Simulation summary

Compound	Space group	Method	Result
Cu3Si	Pmmm	r²SCAN	unscreened free-electron (Drude) plasma energy 7.84 eV; lowest principal unscreened plasma frequency 6.96 eV; lowest-energy plasmon 17.38 eV; localized surface plasmon resonance quality factor −ε<sub>1</sub>/ε<sub>2</sub> at 633 nm 0.78; solar absorptance α<sub>s</sub> (opaque) 26 %; daylight transmission at 10 nm thickness 27 %
FeHf<sub>2</sub>Ru	P4/mmm, tetragonal	r²SCAN	unscreened free-electron (Drude) plasma energy 3.60 eV; lowest principal unscreened plasma frequency 3.22 eV; lowest-energy plasmon 12.97 eV; solar absorptance α<sub>s</sub> (opaque) 47 %; daylight transmission at 10 nm thickness 22 %; width of the energy range where the principal components of Re ε differ in sign 0.00 eV
La4Cu2O	I4/mmm	r²SCAN	unscreened free-electron (Drude) plasma energy 3.13 eV; lowest principal unscreened plasma frequency 1.55 eV; lowest-energy plasmon 8.03 eV; localized surface plasmon resonance quality factor −ε<sub>1</sub>/ε<sub>2</sub> at 633 nm 0.18; solar absorptance α<sub>s</sub> (opaque) 44 %; daylight transmission at 10 nm thickness 29 %
BaGeIrSn	P4/nmm, tetragonal	r²SCAN	unscreened free-electron (Drude) plasma energy 4.92 eV; lowest principal unscreened plasma frequency 1.40 eV; lowest-energy plasmon 11.55 eV; localized surface plasmon resonance quality factor −ε<sub>1</sub>/ε<sub>2</sub> at 633 nm 0.37; solar absorptance α<sub>s</sub> (opaque) 46 %; daylight transmission at 10 nm thickness 37 %
LaMgSb<sub>2</sub>	P4/nmm, tetragonal	r2SCAN+rVV10	unscreened free-electron (Drude) plasma energy 3.62 eV; lowest principal unscreened plasma frequency 2.28 eV; lowest-energy plasmon 13.82 eV; solar absorptance α<sub>s</sub> (opaque) 53 %; daylight transmission at 10 nm thickness 40 %; width of the energy range where the principal components of Re ε differ in sign 0.00 eV
InNiSr	C2/m, monoclinic	r²SCAN	unscreened free-electron (Drude) plasma energy 3.42 eV; lowest principal unscreened plasma frequency 1.92 eV; lowest-energy plasmon 10.82 eV; localized surface plasmon resonance quality factor −ε<sub>1</sub>/ε<sub>2</sub> at 633 nm 0.38; solar absorptance α<sub>s</sub> (opaque) 41 %; daylight transmission at 10 nm thickness 37 %
Ca<sub>3</sub>InPt<sub>3</sub>	Cmcm, orthorhombic	r²SCAN	unscreened free-electron (Drude) plasma energy 3.66 eV; lowest principal unscreened plasma frequency 2.81 eV; lowest-energy plasmon 11.31 eV; localized surface plasmon resonance quality factor −ε<sub>1</sub>/ε<sub>2</sub> at 633 nm 0.32; solar absorptance α<sub>s</sub> (opaque) 42 %; daylight transmission at 10 nm thickness 44 %
Fe<sub>6</sub>Ge<sub>4</sub>Li	R-3m, rhombohedral	r²SCAN	unscreened free-electron (Drude) plasma energy 1.97 eV; lowest principal unscreened plasma frequency 1.08 eV; lowest-energy plasmon 18.69 eV; solar absorptance α<sub>s</sub> (opaque) 45 %; daylight transmission at 10 nm thickness 21 %; width of the energy range where the principal components of Re ε differ in sign 0.00 eV
CoFe<sub>6</sub>Ru	R-3m, rhombohedral	r²SCAN	unscreened free-electron (Drude) plasma energy 3.48 eV; lowest principal unscreened plasma frequency 3.22 eV; lowest-energy plasmon 15.75 eV; localized surface plasmon resonance quality factor −ε<sub>1</sub>/ε<sub>2</sub> at 633 nm 0.21; solar absorptance α<sub>s</sub> (opaque) 37 %; daylight transmission at 10 nm thickness 20 %
Nb3V4Sn2	P-3m1	r²SCAN	unscreened free-electron (Drude) plasma energy 1.50 eV; lowest principal unscreened plasma frequency 1.30 eV; lowest-energy plasmon 19.14 eV; solar absorptance α<sub>s</sub> (opaque) 44 %; daylight transmission at 10 nm thickness 14 %; width of the energy range where the principal components of Re ε differ in sign 0.00 eV
triiron tetraselenide	C2/m, monoclinic	r²SCAN	unscreened free-electron (Drude) plasma energy 2.61 eV; lowest principal unscreened plasma frequency 0.26 eV; lowest-energy plasmon 19.92 eV; solar absorptance α<sub>s</sub> (opaque) 55 %; daylight transmission at 10 nm thickness 39 %; width of the energy range where the principal components of Re ε differ in sign 0.00 eV
CrSbSe2	R-3m	r²SCAN	unscreened free-electron (Drude) plasma energy 4.43 eV; lowest principal unscreened plasma frequency 1.40 eV; lowest-energy plasmon 18.90 eV; interband absorption edge 0.63 eV; solar absorptance α<sub>s</sub> (opaque) 50 %; daylight transmission at 10 nm thickness 27 %
Ga₉NiSm₂Ge₂	P4/nmm	r²SCAN	unscreened free-electron (Drude) plasma energy 3.10 eV; lowest principal unscreened plasma frequency 2.10 eV; lowest-energy plasmon 14.74 eV; localized surface plasmon resonance quality factor −ε<sub>1</sub>/ε<sub>2</sub> at 633 nm 0.14; solar absorptance α<sub>s</sub> (opaque) 35 %; daylight transmission at 10 nm thickness 14 %
GeMnRh	P-62m, hexagonal	r²SCAN	unscreened free-electron (Drude) plasma energy 3.67 eV; lowest principal unscreened plasma frequency 2.60 eV; lowest-energy plasmon 18.98 eV; solar absorptance α<sub>s</sub> (opaque) 46 %; daylight transmission at 10 nm thickness 25 %; width of the energy range where the principal components of Re ε differ in sign 0.13 eV
Co3Ir	I4/mmm	r²SCAN	unscreened free-electron (Drude) plasma energy 6.50 eV; lowest principal unscreened plasma frequency 6.30 eV; lowest-energy plasmon 21.62 eV; localized surface plasmon resonance quality factor −ε<sub>1</sub>/ε<sub>2</sub> at 633 nm 0.27; solar absorptance α<sub>s</sub> (opaque) 32 %; daylight transmission at 10 nm thickness 17 %
CsCl-type HgLi	-	r²SCAN	unscreened free-electron (Drude) plasma energy 8.39 eV; lowest-energy plasmon 5.92 eV; localized surface plasmon resonance quality factor −ε<sub>1</sub>/ε<sub>2</sub> at 633 nm 0.99; solar absorptance α<sub>s</sub> (opaque) 19 %; daylight transmission at 10 nm thickness 24 %; interband ε<sub>2</sub> averaged over 800–2500 nm 13
Dy<sub>4</sub>Ge<sub>4</sub>InNi<sub>2</sub>	C2/m, monoclinic	r²SCAN	unscreened free-electron (Drude) plasma energy 2.55 eV; lowest principal unscreened plasma frequency 2.15 eV; lowest-energy plasmon 15.31 eV; solar absorptance α<sub>s</sub> (opaque) 49 %; daylight transmission at 10 nm thickness 23 %; width of the energy range where the principal components of Re ε differ in sign 0.00 eV
Ag<sub>4</sub>Bi<sub>3</sub>GeTe<sub>8</sub>	R-3m, rhombohedral	r2SCAN+rVV10	unscreened free-electron (Drude) plasma energy 2.60 eV; lowest principal unscreened plasma frequency 2.48 eV; lowest-energy plasmon 15.20 eV; solar absorptance α<sub>s</sub> (opaque) 39 %; daylight transmission at 10 nm thickness 6 %; width of the energy range where the principal components of Re ε differ in sign 0.00 eV
ScZr2ZnN	P4/mmm	r²SCAN	unscreened free-electron (Drude) plasma energy 3.84 eV; lowest-energy plasmon 4.65 eV; width Δ(ħω) of the transparency band above the plasmon 0.00 eV; solar absorptance α<sub>s</sub> (opaque) 49 %; daylight transmission at 10 nm thickness 21 %; width of the energy range where the principal components of Re ε differ in sign 0.00 eV
Nb5GaGe2	I4/mcm	r²SCAN	unscreened free-electron (Drude) plasma energy 2.87 eV; lowest principal unscreened plasma frequency 2.60 eV; lowest-energy plasmon 20.15 eV; solar absorptance α<sub>s</sub> (opaque) 43 %; daylight transmission at 10 nm thickness 20 %; width of the energy range where the principal components of Re ε differ in sign 0.00 eV
Ni<sub>3</sub>RuSc<sub>2</sub>	R-3m, rhombohedral	r²SCAN	unscreened free-electron (Drude) plasma energy 3.68 eV; lowest principal unscreened plasma frequency 3.56 eV; lowest-energy plasmon 9.74 eV; localized surface plasmon resonance quality factor −ε<sub>1</sub>/ε<sub>2</sub> at 633 nm 0.37; solar absorptance α<sub>s</sub> (opaque) 34 %; daylight transmission at 10 nm thickness 19 %
Au<sub>11</sub>MgSr	C2/m, monoclinic	r²SCAN	unscreened free-electron (Drude) plasma energy 5.22 eV; lowest principal unscreened plasma frequency 4.70 eV; localized surface plasmon resonance quality factor −ε<sub>1</sub>/ε<sub>2</sub> at 633 nm 1.1; solar absorptance α<sub>s</sub> (opaque) 29 %; daylight transmission at 10 nm thickness 37 %; width of the energy range where the principal components of Re ε differ in sign 0.00 eV
La<sub>4</sub>Pd<sub>3</sub>Zn	Pmm2, orthorhombic	r²SCAN	unscreened free-electron (Drude) plasma energy 3.32 eV; lowest principal unscreened plasma frequency 2.62 eV; lowest-energy plasmon 11.06 eV; localized surface plasmon resonance quality factor −ε<sub>1</sub>/ε<sub>2</sub> at 633 nm 0.24; solar absorptance α<sub>s</sub> (opaque) 42 %; daylight transmission at 10 nm thickness 35 %
GeIr<sub>2</sub>SiY	P4/nmm, tetragonal	r²SCAN	unscreened free-electron (Drude) plasma energy 4.02 eV; lowest principal unscreened plasma frequency 2.12 eV; lowest-energy plasmon 19.38 eV; localized surface plasmon resonance quality factor −ε<sub>1</sub>/ε<sub>2</sub> at 633 nm 0.20; solar absorptance α<sub>s</sub> (opaque) 45 %; daylight transmission at 10 nm thickness 30 %
BaGa<sub>2</sub>In<sub>2</sub>	I4/mmm, tetragonal	r²SCAN	unscreened free-electron (Drude) plasma energy 4.08 eV; lowest principal unscreened plasma frequency 2.84 eV; lowest-energy plasmon 11.33 eV; solar absorptance α<sub>s</sub> (opaque) 38 %; daylight transmission at 10 nm thickness 15 %; width of the energy range where the principal components of Re ε differ in sign 0.00 eV
Fe<sub>3</sub>Ta	Fm-3m, cubic	r²SCAN	unscreened free-electron (Drude) plasma energy 5.39 eV; lowest-energy plasmon 11.41 eV; solar absorptance α<sub>s</sub> (opaque) 42 %; daylight transmission at 10 nm thickness 19 %; interband ε<sub>2</sub> averaged over 800–2500 nm 27
Rh<sub>8</sub>Y<sub>3</sub>Zn	R3m, rhombohedral	r²SCAN	unscreened free-electron (Drude) plasma energy 3.42 eV; lowest principal unscreened plasma frequency 3.17 eV; lowest-energy plasmon 10.22 eV; localized surface plasmon resonance quality factor −ε<sub>1</sub>/ε<sub>2</sub> at 633 nm 0.40; solar absorptance α<sub>s</sub> (opaque) 33 %; daylight transmission at 10 nm thickness 18 %
Mo<sub>3</sub>RuV<sub>4</sub>	P4/mmm, tetragonal	r²SCAN	unscreened free-electron (Drude) plasma energy 6.21 eV; lowest-energy plasmon 11.07 eV; localized surface plasmon resonance quality factor −ε<sub>1</sub>/ε<sub>2</sub> at 633 nm 0.01; solar absorptance α<sub>s</sub> (opaque) 34 %; daylight transmission at 10 nm thickness 14 %; width of the energy range where the principal components of Re ε differ in sign 0.00 eV
Y4RuTe3	Cmmm	r2SCAN+rVV10	unscreened free-electron (Drude) plasma energy 2.88 eV; lowest principal unscreened plasma frequency 2.15 eV; lowest-energy plasmon 1.14 eV; width Δ(ħω) of the transparency band above the plasmon 0.00 eV; solar absorptance α<sub>s</sub> (opaque) 63 %; daylight transmission at 10 nm thickness 34 %
HfMg<sub>2</sub>Pt<sub>9</sub>	P4/mmm, tetragonal	r²SCAN	unscreened free-electron (Drude) plasma energy 4.83 eV; lowest principal unscreened plasma frequency 4.14 eV; lowest-energy plasmon 21.33 eV; solar absorptance α<sub>s</sub> (opaque) 39 %; daylight transmission at 10 nm thickness 12 %; width of the energy range where the principal components of Re ε differ in sign 0.00 eV
La<sub>2</sub>Pd<sub>9</sub>Sn<sub>4</sub>	P-3m1, trigonal	r²SCAN	unscreened free-electron (Drude) plasma energy 4.17 eV; lowest principal unscreened plasma frequency 2.55 eV; lowest-energy plasmon 12.01 eV; localized surface plasmon resonance quality factor −ε<sub>1</sub>/ε<sub>2</sub> at 633 nm 0.75; solar absorptance α<sub>s</sub> (opaque) 37 %; daylight transmission at 10 nm thickness 46 %
Sm2Pt6P3	I41/amd	r²SCAN	unscreened free-electron (Drude) plasma energy 3.50 eV; lowest principal unscreened plasma frequency 1.08 eV; lowest-energy plasmon 14.66 eV; solar absorptance α<sub>s</sub> (opaque) 47 %; daylight transmission at 10 nm thickness 29 %; width of the energy range where the principal components of Re ε differ in sign 0.00 eV